Calculated properties

* gas-phase dissociation InMe2(nBu) → InMe2 + nBu: CCSD(T)//ωB97X-D3(BJ) (remark: not checked against measurements) bond dissociation energy at 0 K 2.60 eV
* amorphous In-Zn oxide (In:Zn = 1:3), hydroxyl's O at interstitial H (charge -1; with two electrons trapped on metals): r2SCAN ΔSCF (remark: a learned potential made the glass; without the cell's charged background, about 0.2 eV higher per unit of positive charge; most sites may ionize in a larger cell; most sites include a lasting rearrangement of the glass; most sites are probably less stable than at charge +1) core-level O 1s binding-energy shift (relative to its element's mean in the defect-free film, mean over 29 sites) 1.03 eV, core-level O 1s binding-energy shift (relative to its element's mean in the defect-free film, lowest of 29 sites) 0.16 eV, core-level O 1s binding-energy shift (relative to its element's mean in the defect-free film, highest of 29 sites) 1.75 eV, core-level O 1s binding-energy shift (relative to its element's mean in the defect-free film, mean over the 3 sites where it's bonded to 2 In and 1 Zn) 0.97 eV, core-level O 1s binding-energy shift (relative to its element's mean in the defect-free film, mean over the 14 sites where it's bonded to 1 In and 2 Zn) 1.04 eV, core-level O 1s binding-energy shift (relative to its element's mean in the defect-free film, mean over the 7 sites where it's bonded to 3 Zn) 1.01 eV
* NiSi₂ (nickel disilicide) (Fm3̄m), interstitial Pd diffusion: r2SCAN (remark: not checked against measurements) migration barrier (in all three dimensions) 1.59 eV, solution energy at the highest saddle (against bulk Pd) 3.36 eV
* bare GaN(101̄0), band of the antisymmetric deformation of CH3 bonded to N (mixed with the umbrella of CH3 bonded to N; the lower in wavenumber of 2 such; 2 modes per cell) at the reacting site after the step SiMe3(NMe2) → SiMe3* + NMe2*, 1.0 nm² surface cell: rev-vdW-DF2 (remark: not checked against measurements; the product may have lower forms) infrared intensity (per cell, field normal to the surface) 1.7 km/mol
* α-cristobalite SiO2(101) with 4.9 single silanols per nm², reaction O-WF5* + iPrOH → O-WF4(OiPr)* + HF (co-reactant's ligand exchange; following O-H* + WF6 → O-WF5* + HF; the grafted W is bonded to one O of the surface), 1.63 nm² cell: RPBE//r2SCAN+rVV10 (remark: r2SCAN+rVV10 missed its lab check on barriers) activation barrier (from the adsorbed state) 1.46 eV, transition-state energy (relative to the separated reactants) 1.10 eV, reverse barrier (from the adsorbed products) 1.01 eV
* individual Os atom on the (100) surface of Fe: RPBE distance to the nearest Fe atom (at the easiest hop's saddle) 2.22 Å, height above the clean surface's outermost atom (at the easiest hop's saddle) 1.04 Å, Bader charge (at the easiest hop's saddle) -0.62 e, magnitude of its Hirshfeld spin moment (at the easiest hop's saddle) 0.97 μB
* MoSi₂(110) surface step MoO(OH)Cl₂(a) → MoO₂Cl₂(a) + H(a) (tetragonal phase, Mo/Si-terminated): RPBE//rev-vdW-DF2 (remark: this method puts whole depositions too far uphill) reaction energy (each species adsorbed separately) 0.00 eV
* chlorinated rutile TiO2(110), with 2.6 terminal Cl and 2.6 bridging Cl per nm², F atom (bonded to 2 Ti of the surface) of reacted F2 (split into 2 × F (on Ti)), θ = 0.87 nm⁻²: HSE06 ΔSCF on r2SCAN+rVV10 geometries (remark: not checked against measurements; other products may be lower) core-level F 1s binding-energy shift (relative to F bonded to F in gaseous F2) -5.55 eV
* wurtzite GaN alloyed with In at 8.33% of the cation sites, -1% biaxially strained (0001) film, disorder represented by a single Ga₄₄In₄N₄₈ SQS, concerted polarization flip through the flat-layered hexagonal structure: HSE06 on r2SCAN+rVV10 geometries (remark: not checked against measurements) switching barrier 613.9 meV per formula unit
* diamond cubic silicon (Fd3̄m), S on a lattice site, tetrahedral Td center with net charge +2: r2SCAN mean distance from S to 4 Si neighbours (for the defect's S, 64-site cell, one k-point) 2.432 Å, net spin moment 0 μB
* a-InGaZnO₄ at a low density of 4.75 g/cm³, In atom (bonded to 4 O; 2.52 Å from the defect) at two interstitial H from a split H2 (charge 0; as one H on metal and a hydroxyl; the metals nearest to either H are Zn at 1.9 Å, In at 1.9 Å, Ga at 2.4 Å, In at 2.5 Å and Zn at 3.2 Å): r2SCAN (remark: such values missed their lab check, which had only other elements; a learned potential made the glass; the sign means little, as η is near 1) quadrupole coupling C_Q of ¹¹⁵In -326 MHz, field-gradient asymmetry η 1
* periodic (111) heterostructure of alternating B1-phase MgO and BeO layers, 1 and 1 cation planes in turn, stress-free, space group R3: r2SCAN+rVV10 (remark: not checked against measurements; the rock-salt cell is probably only metastable; the structure is a saddle, not a minimum) effective coordination number of Be 3.2, largest displacement of Be from its ideal site 0.44 Å, largest displacement of O from its ideal site 0.19 Å
* initially bare rutile SnO2(110), after replacing 4.7 O per nm² by 2 Br each, removal of one surface atom as SnBr4(g), 1.29 nm² cell: rev-vdW-DF2//r2SCAN+rVV10 (remark: not checked against measurements; an upper bound; sensitive to the slab's thickness) removal energy (at the easiest site found, with any ligands taken from the surface) 1.49 eV
* CH₃CH₂OH* → CH₃CHOH* + H* on Rh(111) precovered with 1.3 hfac nm⁻², 1.57 nm² cell, hfac: hexafluoroacetylacetonate: r2SCAN+rVV10//rev-vdW-DF2 (remark: the same calculation in rev-vdW-DF2 missed its lab check on clean surfaces' barriers; the slab's lower magnetic state isn't used; the clean surface's cell may differ in width) energy of the transition state less that on the clean surface, both relative to the gas -0.39 eV
* extra Ca atom in phosphosilicate glass with one P to eight Si, q = +2, average of the lowest-energy sites of the cells: r2SCAN (remark: this method missed its lab check; the glass is a bond-switching model) distance from Ca to its nearest atom 2.21 Å
* Mo (Im-3m), solute Zn on the (110) surface, unreconstructed, with the step along [1-11], on the vicinal (5 4 -1) surface with terraces 11.5 Å wide, one Zn per 8.1 Å of step: RPBE on rescaled PBEsol geometries (remark: the same calculation in r2SCAN+rVV10 missed its lab check) binding energy to the step (from its best terrace site to its best step site, positive if it gathers at steps) 0.24 eV, change in the step energy per length (on moving the Zn from the terrace to the step) -29 meV/Å, log10 of the ratio of its best step site's occupancy to its best terrace site's (dilute Boltzmann estimate at 25 °C) 4.0, log10 of the ratio of its best step site's occupancy to its best terrace site's (dilute Boltzmann estimate at 200 °C) 2.5, log10 of the ratio of its best step site's occupancy to its best terrace site's (dilute Boltzmann estimate at 400 °C) 1.8
* wurtzite aluminum nitride (P6₃mc), Y-for-Al substitution paired with a Zn-for-Al substitution, charge +1, spin 1, about C1 symmetry, nucleus: Al with 4 N at 1.85 to 1.88 Å, 1.87 Å from the atom with the most spin: DD-PBE0 on HSE06 geometries quadrupole coupling eQVzz/h of ²⁷Al -5.13 MHz, net spin on the atom (in its Voronoi cell) -0.004 electrons
* zinc-blende GaAs (F-43m), Sn on As's site, with the pure elements as reservoirs: HSE06 (remark: not checked against measurements) formation energy with Fermi level at valence band top (charge 0) 2.22 eV, formation energy with Fermi level at valence band top (charge -1) 2.53 eV
* reaction Hf(N(CH3)2)2(NH3)(Cp)* → Hf(N(CH3)2)(NH3)(Cp)* + N(CH3)2* on Hf/N-terminated HfN(100): rev-vdW-DF2 (remark: this method missed its lab check; the barrier may be too low, as DFT didn't follow the whole path) activation barrier from the adsorbed reactant 0.84 eV
* C₂H₆ on clean Ti(0001), adsorbed as the whole molecule, 0.84 per square nanometre: rev-vdW-DF2 (remark: the program warned about an electronic state) shortest bond from adsorbate C to surface Ti 2.57 Å
* Si₀.₅Ge₀.₅(100)-(2×1) with the dangling bond of every dimer atom saturated by one H, surface Si atom (bonded to Si and 2 Ge, and to Si of the adsorbate; level with the adsorbate-free surface's top heavy atom) beside the adsorbed product of the step Si-H* + SiH3(NiPr2) → Si-SiH3* + HNiPr2, θ = 0.82 nm⁻²: PBEsol ΔSCF on r2SCAN+rVV10 geometries (remark: its lab check passed, but had no case like this; one random arrangement of the alloy; the product may have lower forms) core-level Si 2p3/2 binding energy (from the vacuum level of the adsorbate-free surface, calibrated to one measured line) 104.10 eV, core-level Si 2p3/2 binding-energy shift (relative to the substrate's own line) 0.02 eV
* TaSi2 (P6222), P trapped at a vacancy of Si, P next to 5 Ta and 7 Si, including the vacancy's formation, P taken from PH3 with release of H2, removed Si referred to the pure element: RPBE on rescaled r2SCAN geometries (remark: not checked against measurements) solution energy (without zero-point energy) 0.27 eV, solution energy (with zero-point energy from r2SCAN) 0.09 eV
* monoclinic hafnium oxide, Zr-for-Hf substitution paired with interstitial Cu, most stable geometry for each charge state: HSE06 (remark: not checked against measurements) transition level above valence band (+2/+1) 2.45 eV, pressure coefficient of the transition level's height above the valence band (+2/+1) -5 meV/GPa, pressure coefficient of the transition level's depth below the conduction band (+2/+1) 6 meV/GPa
* adsorbate-free Ni(111) surface, ordered monolayer of the phosphonic acid C10H6F17O3P (R-PO(OH)2 → RPO3H* + ½ H2, R = 1H,1H,2H,2H-perfluorodecyl): rev-vdW-DF2 (remark: this kind of calculation missed its lab check) packing density with the lowest energy per molecule (out of 2.4, 2.75 and 3.21) 3.21 molecules/nm²